First-principles data

Task: estimate the PBEsol result for Si: silicon with 1 P added and 3 Si removed, in charge state −1, structure cf1706.
Answer: energy from the start -0.61 eV

Task: estimate the PBEsol result for HfO2: monoclinic HfO2 with 1 Si added, and 1 Hf and 2 O removed, in charge state +2, structure a369bb.
Answer: energy from the start 0.22 eV